At the transition-state theory on r²SCAN+rVV10 (no better than guessing on published processes) level, the initial uptake of tetrakis(tert-butoxo)hafnium after the inhibitor pyridine (100 Pa; a layer with a one-molecule gap in each cell wherever it stays) on pristine Cu(111) compared to a-HfO2 with a surface OH density of 6.7 per nm² (precursor pressure at the surface 10 Pa) (remark: this method missed its lab check on sticking probabilities; first steps on ideal surfaces, not a film's selectivity; one patch of a glass that a learned potential made; this approach missed its lab check on selectivity; uptake on Cu(111) is rough) shows a decadic logarithm of the uptake rate ratio r(Cu(111))/r(HfO2) at 150 °C of -17.1 and a decadic logarithm of the uptake rate ratio r(Cu(111))/r(HfO2) at 250 °C of -15.7.